PBE0-D3(BJ)/SMD//B3LYP-D4 gives Si-O bond breaking by NH$_{2}$O⁻ in the water-solvated Si(CH$_{3}$)(OH)$_{2}$-OSiH$_{3}$ cluster model of a low-permittivity organosilicate (3 additional explicit water molecules, 1 M etchant, associative mechanism) (remark: this method missed its lab check; the change with temperature is unreliable) a log10 of the Eyring rate constant per bond (s⁻¹) at 80 °C and 1 M etchant of 3.0.